{"compound": "Ba6BiP3 (10-3) surface", "space_group": "P2_1/m", "method": "r²SCAN+rVV10", "E_vac − EF [eV]": 2.11}
{"compound": "CaRhAs2 (301) surface", "space_group": "Pnma", "method": "r²SCAN+rVV10", "E_vac − EF [eV]": 4.31}
{"compound": "ullmannite-type PdSbS (100) surface", "method": "r²SCAN+rVV10", "E_vac − EF [eV]": 4.97}
{"compound": "FeNiAl5 (010) surface", "space_group": "Amm2", "system": "NSP calculation", "method": "r2SCAN", "E_vac − EF [eV]": 4.33}
{"compound": "Y6Se2S (011) surface", "space_group": "P2_1/c", "method": "r2SCAN", "E_vac − EF [eV]": 3.31}
{"compound": "Pd2HfIn", "space_group": "Fm-3m", "system": "(111) surface", "method": "r2SCAN", "E_vac − EF [eV]": 4.60}
{"compound": "NbCoSi (013) surface", "space_group": "Pnma", "system": "NSP calculation", "method": "r2SCAN", "E_vac − EF [eV]": 4.37}
{"compound": "orthorhombic Ni3Sn2 (011) surface", "system": "NSP calculation", "method": "r2SCAN", "E_vac − EF [eV]": 4.58}
{"compound": "LaTe5 (010) surface", "space_group": "Cmcm", "method": "r²SCAN+D4", "E_vac − EF [eV]": 5.51}
{"compound": "Sc5O7 (10-2) surface", "space_group": "C2/m", "method": "r2SCAN", "E_vac − EF [eV]": 2.68}
{"compound": "KPt2 (100) surface", "space_group": "Fd-3m", "method": "r2SCAN", "E_vac − EF [eV]": 3.59}
{"compound": "Ti3Ni4Al2 (11-20) surface", "space_group": "P-3m1", "system": "NSP calculation", "method": "r2SCAN", "E_vac − EF [eV]": 4.29}
{"compound": "Li3YIn4", "space_group": "Im-3m", "system": "(211) surface", "method": "r²SCAN+rVV10", "E_vac − EF [eV]": 3.50}
{"compound": "TiV2Cr (015) surface", "space_group": "Immm", "method": "r2SCAN", "E_vac − EF [eV]": 3.78}
{"compound": "ZrFe3 (221) surface", "space_group": "Pm-3m", "method": "r2SCAN", "E_vac − EF [eV]": 3.93}
{"compound": "Zr3Ru (110) surface", "space_group": "P4/mmm", "method": "r2SCAN", "E_vac − EF [eV]": 3.90}
{"compound": "Pt2Te3", "space_group": "R-3m", "system": "(0001) surface", "method": "LDA", "E_vac − EF [eV]": 4.73}
{"compound": "Hf2V2C3 (101) surface", "space_group": "C2/m", "method": "r2SCAN", "E_vac − EF [eV]": 3.76}
{"compound": "BaInO3", "space_group": "Pm-3m", "system": "(100) surface", "method": "r2SCAN", "E_vac − EF [eV]": 4.08}
{"compound": "Ca5Au2 (111) surface", "space_group": "C2/c", "method": "r²SCAN+rVV10", "E_vac − EF [eV]": 2.78}
{"compound": "Ru3Si (001) surface", "space_group": "P4/mmm", "method": "r2SCAN", "E_vac − EF [eV]": 4.66}
{"compound": "Sc7Al3 (012) surface", "space_group": "Immm", "method": "PBEsol", "E_vac − EF [eV]": 3.49}
{"compound": "Sc4GeTe4 (001) surface", "space_group": "C2/m", "method": "r²SCAN+D4", "E_vac − EF [eV]": 4.90}
{"compound": "AgAsSe (100) surface", "space_group": "Pnma", "method": "r2SCAN", "E_vac − EF [eV]": 4.69}